Simulation summary

formula & theory & remark & adsorption energy at the step's foot, from the free atom (negative if bound) [eV] \\
\hline
single Pd adatom at an A step (with a square microfacet) of Rh(111) & GGA-PBEsol & the same calculation in r2SCAN+rVV10 missed its lab check on metal adatoms & -4.648 \\
a single Zn adatom at an A step (with a square microfacet) of Ir(111) & GGA-PBEsol & the same calculation in r2SCAN+rVV10 missed its lab check on metal adatoms & -3.072 \\
lone Zn adatom at a step of V(110) whose edge runs along a close-packed row & GGA-PBEsol & the same calculation in r2SCAN+rVV10 missed its lab check on metal adatoms & -2.256 \\
a single Zn adatom at a B step (with a triangular microfacet) of Ru(0001) & r2SCAN+rVV10 & this method missed its lab check on metal adatoms; the slab's magnetism may be an artefact & -2.579 \\
a single Au adatom at a B step (with a triangular microfacet) of Zr(0001) & GGA-PBEsol & the same calculation in r2SCAN+rVV10 missed its lab check on metal adatoms & -4.997 \\
one Rh adatom at the triangular-microfaceted B step of the Hf(0001) surface & RPBE & the same calculation in r2SCAN+rVV10 missed its lab check on metal adatoms & -6.659 \\
lone W adatom at a step of Au(100) whose edge runs along a close-packed row & GGA-PBEsol & the same calculation in r2SCAN+rVV10 missed its lab check on metal adatoms; the adatom is metastable, as it's lower once it enters or rearranges the surface & -5.066 \\
single Sn adatom at an A step (with a square microfacet) of Zn(0001) & GGA-PBEsol & the same calculation in r2SCAN+rVV10 missed its lab check on metal adatoms & -3.784 \\
single Nb adatom at an A step (with a square microfacet) of Co(0001) & r2SCAN+rVV10 & this method missed its lab check on metal adatoms & -6.082 \\
one Mn adatom at the triangular-microfaceted B step of the Ag(111) surface & RPBE & the same calculation in r2SCAN+rVV10 missed its lab check on metal adatoms & -2.066 \\
single Cr adatom at an A step (with a square microfacet) of Pd(111) & RPBE & the same calculation in r2SCAN+rVV10 missed its lab check on metal adatoms; the slab's magnetism may be an artefact & -3.398 \\
single Ag adatom at an A step (with a square microfacet) of Pt(111) & GGA-PBEsol & the same calculation in r2SCAN+rVV10 missed its lab check on metal adatoms & -3.522 \\
lone Zn adatom at a step of W(110) whose edge runs along a close-packed row & GGA-PBEsol & the same calculation in r2SCAN+rVV10 missed its lab check on metal adatoms & -2.419 \\